First-principles data

| Formula | Symmetry | Functional | ΔH_mix relative to Ge2COS (Cc) and Si2COS (Cc) [meV per atom] |
|---|---|---|---|
| monoclinic CGeOSSi | Cc | PBE | 10.84 |